DFT results

vdW-DF-cx predicts that TaVW4Mo2 (P-4m2) has a theoretical band gap of 0.0 eV.
GW (G0W0@r2SCAN) predicts that ordered PbS0.75Se0.25 (Pmmm) has a theoretical max. energy gap near EF of 0.806 eV and a theoretical occupied-unoccupied gap of 0.806 eV.
LDA predicts that a (100)-oriented SrMg2Rh2 surface (P4/mbm) (11.6 Å thick) has a work function of 4.1 eV.
rev-vdW-DF2 gives Ga14Se7BiTe13 (P1) (remark: doubtful) a largest atomic spin magnetic moment of 0.038 Bohr magnetons.